DFT results

formula, space group, theory, stiffness coefficient c11 [GPa], stiffness coefficient c12 [GPa], stiffness coefficient c13 [GPa], stiffness coefficient c22 [GPa], stiffness coefficient c23 [GPa], stiffness coefficient c33 [GPa]
scandium tin nitride (Sc3SnN), No. 65, r²SCAN, 208, 40.9, 55.7, 205, 53.5, 240